Simulation summary

1. bare (111) face of platinum, reaction AcOH → C2H3O2* + H* (by C-H scission; AcOH = acetic acid), 1.07 nm² cell: rev-vdW-DF2//r2SCAN+rVV10 (remark: not checked against measurements; its electronic state is in doubt) adsorbed-product state energy with respect to the isolated reactants (with annealing of the surface) -0.57 eV
2. gas-phase dissociation Zn(OMe)⁺ → Zn + OCH3⁺ (rearranged): ωB97M-V//ωB97X-D3(BJ) (remark: not checked against measurements; the ion is at best metastable) D(0 K) -0.17 eV
3. gas-phase dissociative electron attachment e⁻ + BMe(NMe3) → B(NMe3) + CH3⁻: ωB97M-V//ωB97X-D3(BJ) (remark: not checked against measurements) thermochemical threshold at 0 K 3.60 eV
4. a-SiO2 with an OH site density of 4.1 sites/nm², reaction [C6H5O3P]H* + MoCl5 → [C6H5O3P]MoCl4* + HCl at a full inhibitor layer of phenylphosphonic acid (bound by PhPO3H2 + OH* → PC6H6O3* + H2O; 3.4 per nm²), less one molecule per cell,, 1.45 nm² cell, gas at 10 Pa: transition-state theory on r2SCAN+rVV10 (remark: not checked against measurements; a chelated product may be lower; from a constrained structure, not a true saddle; one patch of a glass that a learned potential made; the products lie above the transition state; the slab has a lower form; with estimated vibrations) log10 of net reaction events per site per second at 250 °C, disregarding competing reactions -5.8, log10 of net reaction events per site per second at 400 °C, disregarding competing reactions -1.2, log10 of net reaction events per site per second at 550 °C, disregarding competing reactions -0.3
5. 1T-hafnium disulfide, As at the Hf position (As_{Hf}): DD-RSH-CAM (remark: may be too shallow; a less sure level; this method missed its lab check on levels) ZPL (e⁻ capture at q = 0) 1.53 eV, Franck–Condon shift for electron capture at charge 0 0.38 eV, mean phonon energy Eph for capture of an electron by the 0 charge state 33 meV, lower limit on the Huang–Rhys factor for electron capture by a center of charge 0 11.6, classical electron capture barrier for charge state 0 0.88 eV, vertical emission energy for radiative electron capture by the 0 state 1.15 eV
6. a-HfO2 with an OH site density of 6.7 sites/nm², tetrakis(dimethylamido)hafnium adsorbed on a full inhibitor layer of pyrrole (bound by pyrrole + OH* → C4H4N* + H2O; 3.3 per nm²), less one molecule per cell,, 1.19 nm² cell: ωB97M-V//r2SCAN+rVV10 (remark: not checked against measurements; one patch of a glass that a learned potential made) molecular adsorption energy (negative if bound) -1.37 eV
7. tantalum carbide (space group Fm-3m, no. 225), vacancy-assisted Co migration, on C's site, paired with a vacancy of C: optB86b-vdW on r2SCAN geometries (remark: the same calculation in r2SCAN missed its lab check) extrinsic diffusion activation energy (fixed vacancy concentration) 2.50 eV
8. HF on GaN(10-10) with every top Ga capped by one OH and every top N capped by one H, coverage 1.01 per nm², intact: r2SCAN+rVV10 shortest H···O hydrogen-bond distance (adsorbate F-H donor) 1.31 Å, largest F-H bond length change upon adsorption 0.127 Å
9. amorphous InGaZnO4 (cooled at 3 K/ps), Zn atom (bonded to 3 O and 1 H; to 4 O without the defect; 2.04 Å from the defect) at interstitial H (charge -1; as H on metal; nearest metals Ga at 1.6 Å, Zn at 2.0 Å, Ga at 2.7 Å, Ga at 2.8 Å and Zn at 3.0 Å): r²SCAN (remark: such values missed their lab check; a learned potential made the glass; usually not the lowest form at this charge) ⁶⁷Zn quadrupolar coupling constant C_Q 38.0 MHz, electric-field-gradient (EFG) asymmetry η 0.73
10. bare TiN(100), reaction Ru(tmm)(CO)3 → Ru(tmm)(CO)2* + CO* (Ru(tmm)(CO)3 = tricarbonyl(trimethylenemethane)ruthenium) at a full inhibitor layer of 1,2,4-triazole (bound by triazole → C2H2N3* + ½ H2; 5.6 per nm²), 1.78 nm² cell, gas at 10 Pa: transition-state theory on r2SCAN+rVV10 (remark: not checked against measurements; from a constrained structure, not a true saddle; the final products' energy is unknown; with estimated vibrations) log10 of net reaction events per site per second at 150 °C, disregarding competing reactions -44.5, log10 of net reaction events per site per second at 250 °C, disregarding competing reactions -36.5, log10 of net reaction events per site per second at 350 °C, disregarding competing reactions -31.0
11. Ge(110) surface with all other surface sites capped by H, reaction Si2H6(g) → Si2H5* + H* (dissociative adsorption) at two bonded surface atoms (bare Ge and bare Ge), 1.36 nm² cell: transition-state theory on HSE06-D3(BJ)//r2SCAN+rVV10 with a CCSD(T) cluster correction (remark: r2SCAN+rVV10 missed its lab check on barriers) log10 of the rate in s⁻¹ per unoccupied site for gas-phase reactant at 1 Torr crossing the barrier at 300 °C -1.5, log10 of the rate in s⁻¹ per unoccupied site for gas-phase reactant at 1 Torr crossing the barrier at 400 °C -1.0, log10 of the rate in s⁻¹ per unoccupied site for gas-phase reactant at 1 Torr crossing the barrier at 500 °C -0.6, log10 of the rate constant in s⁻¹ from the adsorbed state at 300 °C 5.0, log10 of the rate constant in s⁻¹ from the adsorbed state at 400 °C 6.0, log10 of the rate constant in s⁻¹ from the adsorbed state at 500 °C 6.8
12. (110)-oriented silicon with hydrogen surface termination outside the reaction site, band of the twist of SiH2 bonded to two Si (mixed with the rock of SiH3 bonded to Si; one mode per cell) at the reacting site after the step Si2H6(g) → Si2H5* + H* (at two bonded surface atoms (bare Si and bare Si)), 1.3 nm² cell: r2SCAN+rVV10 (remark: the product may have lower forms) proportion of the band due to the named motion 68 %